Calculated properties

compound & space group & case & method & result \\
\hline
Ge₃Sn₂C₃ & P3m1 & at 2 GPa & rev-vdW-DF2 & density of states N(E) averaged over approximately EF ± 0.2 eV 0.310 states/eV per atom \\
TiCr₃Al₂C₂ & P3m1 & +3% uniaxial strain along [11-20] & PBEsol & density of states N(E) averaged over approximately EF ± 0.2 eV 0.617 states/eV per atom; strain energy 9.371 meV per atom; uniaxial stress (+ tensile, − compressive) 8.634 GPa \\